crystal & space group & observed & functional & remark & E_form [eV/atom] \\
\hline
Ag6 In1 Ni2 & Immm & - & SOGGA & doubtful: it includes the strain energy of another functional's geometry & 0.10 \\
YC2 & C2/c & YC2 (I4/mmm): formation enthalpy -26 kcal/mol, or -0.376 eV/atom (298.15 K) & PET-OMat-S (machine-learned potential) & - & -0.30 \\
Bi2 Li1 Nb1 O6 & R3 & - & LDA & - & -2.18 \\
AlBN2 & P21/m & - & HSE06+D3(BJ) & doubtful: it includes the strain energy of another functional's geometry & 0.10 \\
Ca6 Ge1 O2 Si1 & P4/mmm & - & SevenNet-l3i5 (machine-learned potential) & - & -1.52 \\
Fe1 S5 Ta2 Te1 & Cm & - & r²SCAN+rVV10 & - & -0.89 \\
dihafnium silicide & I4/mcm & formation enthalpy -190 kJ/mol (298 K) & SevenNet-0 (machine-learned potential) & - & -0.74 \\
magnesium titanate & I4/m & MgTiO3 (R-3): formation enthalpy -1572.6 kJ/mol, or -3.2597 eV/atom (298.15 K, solution calorimetry) & r2SCAN & - & -3.13 \\